Calculations on CsAlS2 (C2/c) with rev-vdW-DF2 yield a calculated band gap Eg of 3.3 eV. With PBEsol+D3, we obtain for GeSi2N4(010) surface (P21/m) (film 4.4 angstroms in thickness) an E_vac − E_VBM of 5.9 eV.